Formula  Case  Theory  Length of the new Cl-Li bond in the product [Å]
LiF(100)  ligand transfer F* + BCl3 → Cl* + BFCl2, which hands Cl to a top Li atom (originally bonded to 5 F), 1.18 nm² cell  r2SCAN+rVV10  2.37